{"compound": "PdHgIn4", "space_group": "P4/mmm, No. 123", "method": "LDA", "enthalpy of formation [eV atom⁻¹]": -0.3}
{"compound": "Pb3TaHf2O9", "space_group": "P-3m1, No. 164", "method": "r2SCAN", "mean atomic volume [Å^3/atom]": 14}
{"compound": "Sc6MgZnO2", "space_group": "Fm-3m", "system": "-0.8% biaxial strain in the (110) plane", "method": "r2SCAN+D3(BJ)", "average DOS within approximately ±0.2 eV of the Fermi level [states/eV per atom]": 0.464, "strain energy [meV per atom]": 1.612, "mean in-plane stress σ∥ (positive = tensile) [GPa]": -1.943}
{"compound": "Ru3Co2Si5", "space_group": "R-3m, No. 166", "method": "r2SCAN", "unit-cell edge length a [Å]": 4.051, "lattice constant c [Å]": 24.96, "mass density [g/cm3]": 7.882, "nearest-neighbor distance averaged over all atoms [Å]": 2.467}